{"compound": "tetragonal PbTiO3", "space_group": "P4mm", "system": "uniaxial strain ∥ [001]: -1.6%", "method": "PW91", "energy relative to the unstrained structure [meV per atom]": 0.354, "uniaxial stress (tension positive) [GPa]": -0.419}
{"compound": "V2TaWC4", "space_group": "C2/m", "method": "r²SCAN", "remark": "doubtful: it includes the strain energy of another functional's geometry", "E_form [eV atom⁻¹]": -0.42}